First-principles data

CaAl$_{2}$O$_{4}$ (monocalcium aluminate) (space group Cmcm) | Boltzmann equation in r²SCAN | wave-like tunneling fraction of the lattice thermal conductivity at room temperature from the Boltzmann transport equation with r2SCAN 17.63 % | κ$_{L}$ anisotropy (max/min) at room temperature from the r²SCAN phonon BTE 2.15 | worst-direction phonon thermal conductivity k$_{ph}$ at room temperature (Boltzmann transport, r2SCAN) 3.37 W m⁻¹ K⁻¹ | average phonon broadening relative to mode frequency at room temperature from the BTE with the r2SCAN functional 4.93 % | isotropic average of the lattice thermal conductivity tensor at room temperature (Boltzmann transport, r2SCAN meta-GGA) 5.20 W m⁻¹ K⁻¹ | average lattice thermal conductivity at room temperature for a grain size of 20 nm (r2SCAN) 3.95 W m⁻¹ K⁻¹
Mg$_{2}$ZnSe$_{2}$S (space group Cmc2$_{1}$) | Boltzmann equation in r²SCAN+rVV10 | wave-like tunneling fraction of the lattice thermal conductivity at room temperature from the Boltzmann transport equation with r2SCAN 1.41 % | κ$_{L}$ anisotropy (max/min) at room temperature from the r²SCAN phonon BTE 1.13 | worst-direction phonon thermal conductivity k$_{ph}$ at room temperature (Boltzmann transport, r2SCAN) 9.38 W m⁻¹ K⁻¹ | average phonon broadening relative to mode frequency at room temperature from the BTE with the r2SCAN functional 1.16 % | isotropic average of the lattice thermal conductivity tensor at room temperature (Boltzmann transport, r2SCAN meta-GGA) 10.06 W m⁻¹ K⁻¹
Ag$_{2}$ZnGeTeS$_{3}$ (space group Cm) | Boltzmann equation in r²SCAN | wave-like tunneling fraction of the lattice thermal conductivity at room temperature from the Boltzmann transport equation with r2SCAN 13.43 % | κ$_{L}$ anisotropy (max/min) at room temperature from the r²SCAN phonon BTE 2.01 | worst-direction phonon thermal conductivity k$_{ph}$ at room temperature (Boltzmann transport, r2SCAN) 0.67 W m⁻¹ K⁻¹ | average phonon broadening relative to mode frequency at room temperature from the BTE with the r2SCAN functional 4.92 % | isotropic average of the lattice thermal conductivity at room temperature at the r2SCAN level 1.02 W m⁻¹ K⁻¹
ZnBeSe$_{2}$ (space group I-42d) | Boltzmann equation in r²SCAN | wave-like tunneling fraction of the lattice thermal conductivity at room temperature from the Boltzmann transport equation with r2SCAN 0.98 % | κ$_{L}$ anisotropy (max/min) at room temperature from the r²SCAN phonon BTE 1.02 | worst-direction phonon thermal conductivity k$_{ph}$ at room temperature (Boltzmann transport, r2SCAN) 17.72 W m⁻¹ K⁻¹ | average phonon broadening relative to mode frequency at room temperature from the BTE with the r2SCAN functional 0.55 % | isotropic average of the lattice thermal conductivity tensor at room temperature (Boltzmann transport, r2SCAN meta-GGA) 17.85 W m⁻¹ K⁻¹
In3AsSe6 (space group P-1) | Boltzmann equation in r²SCAN+rVV10 | wave-like tunneling fraction of the lattice thermal conductivity at room temperature from the Boltzmann transport equation with r2SCAN 19.62 % | κ$_{L}$ anisotropy (max/min) at room temperature from the r²SCAN phonon BTE 2.30 | worst-direction phonon thermal conductivity k$_{ph}$ at room temperature (Boltzmann transport, r2SCAN) 0.58 W m⁻¹ K⁻¹ | average phonon broadening relative to mode frequency at room temperature from the BTE with the r2SCAN functional 3.72 % | isotropic average of the lattice thermal conductivity tensor at room temperature (Boltzmann transport, r2SCAN meta-GGA) 0.91 W m⁻¹ K⁻¹
chalcopyrite CdSiAs2 (space group I-42d) | Boltzmann equation in r²SCAN+rVV10 | wave-like tunneling fraction of the lattice thermal conductivity at room temperature from the Boltzmann transport equation with r2SCAN 1.52 % | κ$_{L}$ anisotropy (max/min) at room temperature from the r²SCAN phonon BTE 1.14 | worst-direction phonon thermal conductivity k$_{ph}$ at room temperature (Boltzmann transport, r2SCAN) 6.92 W m⁻¹ K⁻¹ | average phonon broadening relative to mode frequency at room temperature from the BTE with the r2SCAN functional 1.02 % | average κ$_{lat}$ (r2SCAN+vdW, 300 K) 7.5 W m⁻¹ K⁻¹
LuScO3 (space group P63cm) | Boltzmann equation in r²SCAN | wave-like tunneling fraction of the lattice thermal conductivity at room temperature from the Boltzmann transport equation with r2SCAN 7.31 % | κ$_{L}$ anisotropy (max/min) at room temperature from the r²SCAN phonon BTE 1.06 | smallest principal value of the lattice thermal conductivity tensor at room temperature calculated with the r²SCAN functional 8.69 W m⁻¹ K⁻¹ | average phonon broadening relative to mode frequency at room temperature from the BTE with the r2SCAN functional 1.99 % | isotropic average of the lattice thermal conductivity tensor at room temperature (Boltzmann transport, r2SCAN meta-GGA) 9.06 W m⁻¹ K⁻¹; vs measured: LuScO3 (cubic sesquioxide, Ia-3): thermal conductivity 3.9 W/(m K) (single crystal, undoped)
Ca$_{2}$ScNbO$_{6}$ (space group P2$_{1}$/c) | Boltzmann equation in r²SCAN | wave-like tunneling fraction of the lattice thermal conductivity at room temperature from the Boltzmann transport equation with r2SCAN 14.44 % | κ$_{L}$ anisotropy (max/min) at room temperature from the r²SCAN phonon BTE 1.11 | smallest principal value of the lattice thermal conductivity tensor at room temperature calculated with the r²SCAN functional 4.73 W m⁻¹ K⁻¹ | average phonon broadening relative to mode frequency at room temperature from the BTE with the r2SCAN functional 2.38 % | isotropic average of the lattice thermal conductivity tensor at room temperature (Boltzmann transport, r2SCAN meta-GGA) 4.99 W m⁻¹ K⁻¹